First-principles data

When Sn3Al4Ga6Mg3P16 (space group P-43n) is calculated with DFT (r2SCAN), the shear modulus of elasticity is 43 GPa and the tensile modulus is 109 GPa.

When Cu2AlO4 (space group Fd-3m) is calculated with DFT (r2SCAN), the net magnetization is 0.43 μB per atom.